DFT results

- monoclinic SbAsSSe2 (Cm): HSE06+D3(BJ) (remark: doubtful: it includes the strain energy of another functional's geometry) mixing enthalpy with respect to R-3m Sb2SSe2 and R-3m As2SSe2 1.128 meV/atom